The reaction [C2F3O2]* + Ru(tmm)(CO)3 → [C2F3O2]Ru(tmm)(CO)2* + CO (Ru(tmm)(CO)3 = tricarbonyl(trimethylenemethane)ruthenium) at a full inhibitor layer of CF3COOH (bound by CF3COOH + OH* → C2O2F3* + H2O; 3.4 per nm²) on a-SiO<sub>2</sub> (4.1 OH/nm²) (lateral cell area: 1.45 nm²) was studied in r2SCAN+rVV10 (remark: an unconfirmed saddle; one patch of a glass that a learned potential made; the slab has a lower form), where its reacting Ru–O bond distance at the saddle point equals 2.61 angstrom and its reacting Ru–C bond distance at the saddle point equals 2.83 angstrom.